Simulation summary

Q: What does optB88-vdW give for the (100) surface of InAlS2 (C2) (15.0 Å film)?
A: The calculated minimum direct band gap is 1.339 eV.

Task: estimate the DFT (r2SCAN) result for hexagonal BiSF(11-20) (P6_3mc) (4.0 Å thick).
Answer: calculated minimum direct band gap 2.840 eV

Q: What does HISS give for the (11-20) surface of Pb5Se2Te3 (R-3m) (8.9 Å film)?
A: The calculated minimum direct band gap is 1.663 eV.

Task: estimate the DFT (LDA) result for matlockite-type BaFI (P4/nmm).
Answer: calculated minimum direct band gap 3.676 eV